Computed values

formula & space group & case & method & result & lab value \\
\hline
tetragonal CuBO2 & I-42d, No. 122 & - & r2SCAN & bulk modulus 226 GPa & - \\
tetragonal MnFe8(411) surface & I4/mmm, No. 139 & - & r2SCAN & surface energy 2.50 J/m2 & - \\
triclinic CuNiCoSnS4 & P1, No. 1 & - & r2SCAN+rVV10 & formation energy -0.43 eV/atom & - \\
Li2MgFeO4 & Pmn21 & - & r2SCAN+U & density 3.05 g/cm³; energy above competing phases 128 meV/atom & - \\
Mn3Ga2 & I4/mmm & - & r2SCAN & largest atomic moment 3.68 μB; magnetisation 0.04 T; size of the spin polarisation at Fermi level 1 %; lead of parallel spins over the best other order -62 meV per magnetic atom & Mn1.5Ga (alloy, L1_0, P4/mmm): saturation magnetisation = 0.578 T (film, 300 K, on GaAs (001)) \\
PtCdIn2 & Cmcm & (021) surface & r2SCAN & surface energy 0.71 J/m2 & - \\
triclinic RhMo2Te4 & P-1, No. 2 & - & HSE06+D3 & volume 22.9 Å³/atom & - \\
rhombohedral FeV(BO3)2 & R-3, No. 148 & - & HSE06 & calculated least direct gap 2.56 eV; density 4.17 g/cm³; energy above competing phases 2 meV/atom & - \\